First-principles data

ScTh₂PN₂S (R3m) / DFT (r2SCAN) / net magnetic moment μ: 0.00 μB/atom
magnesium selenide (MgSe) (F4̄3m) / r2SCAN+rVV10 / volume per atom: 34.1 A^3/atom
Sc₃AsSe₆ (C2) / r2SCAN+rVV10 / mass per unit volume: 4.64 g/cm^3 / formation energy with respect to competing phases: 6 meV per atom / cohesive energy: 4.70 eV atom⁻¹
SrMnN₂ (P2₁/c), double counting: following, bands: r2scan, kelvin: 600 / r2SCAN+DMFT at 600 K, paramagnetic / DMFT bandgap E_g in the PM phase: 0.0 eV / long-time local moment from DMFT: 0.77 μB / instantaneous local moment (DFT+DMFT): 2.05 μB